First-principles data

[r²SCAN+rVV10] K3SeI (space group Pnma, No. 62): shear elastic modulus = 4 GPa, Young's modulus of elasticity = 12 GPa
[r2SCAN] Ba4Sn11OsO16 (space group P1, No. 1): shear elastic modulus = 18 GPa, Young's modulus of elasticity = 45 GPa